[r²SCAN+D4] (HF)4(ClF) (Cm): density = 1.39 g/cm³
[DFT (r2SCAN)] Sn₄CaLi₄Te₇ (P2₁/m, monoclinic): density = 5.11 g/cm³, energy above competing phases = 32 meV/atom, cohesive energy = 3.12 eV/atom